First-principles data

Formula  Space group  Functional  Resistivity ρ at 300 K [μΩ-cm]
C14 MoBe₂  P6₃/mmc  DFT-PBEsol  22.4